First-principles data

Formula & Symmetry & System & Method & Remark & Result \\
\hline
alpha-pentalithium aluminate & - & O vacancy (VO), site 8c at 0.23 0.24 0.75 & DD-RSH-CAM & further charges may be stable & transition level above valence band (+2/+1) 4.34 eV; transition level below conduction band (+2/+1) 4.78 eV; transition level above valence band (+1/0) 5.38 eV; transition level below conduction band (+1/0) 3.74 eV \\
Ti2RbBr9 & P2/c, monoclinic & Ba on the Rb site (BaRb) & HSE06 & - & transition level above valence band (+1/0) 1.89 eV; transition level below conduction band (+1/0) 0.80 eV \\